Calculated properties

CF$_2$ adsorbed on chlorinated m-HfO$_2$($\bar{1}$11) (2.3 nm⁻² terminal Cl, 6.9 nm⁻² bridging Cl), 0.76 intact molecules per nm² | r2SCAN+rVV10 (remark: at best metastable, as a reacted form is lower in r2SCAN+rVV10) | d$_{min}$(C_ads-Hf_surf) 2.41 angstrom | largest change in carbon-fluorine bond length on adsorption -0.012 angstrom
CNH adsorbed on Hf/N-terminated HfN(100) | rev-vdW-DF2 (remark: the program warned about an electronic state) | d$_{min}$(C–Hf), adsorbate C to surface Hf 2.18 angstrom | d$_{min}$(N–Hf), adsorbate N to surface Hf 2.21 angstrom | d_C–N of the adsorbed species 1.28 angstrom | d_N–H of the adsorbed species 1.03 angstrom